We ran r2SCAN+rVV10 on Al$_{2}$AgNi (No. 160) and found that its density of electronic states g(E) within roughly 0.2 eV on either side of the Fermi level is 0.409 states/eV per atom and its average v$_{F}$ is 5.601 10⁵ m/s. When GaIn$_{2}$La$_{3}$ (No. 164) (ε_[11$\bar{2}$0] = +1.5%, uniaxial) is calculated with HSE06 hybrid DFT (remark: without LO-TO splitting), the highest Γ-point phonon frequency is 147 cm⁻¹. When InZnTiNb (No. 99) is calculated with r2SCAN-L, the density of electronic states g(E) within roughly 0.2 eV on either side of the Fermi level is 0.638 states/eV per atom and the average v$_{F}$ is 3.242 10⁵ m/s. When ZnSiSb$_{2}$ (No. 33) is calculated with r2SCAN meta-GGA, the minimum optical phonon frequency ω$_{min}$ at the Γ point (imaginary modes negative) is 44.85 cm⁻¹.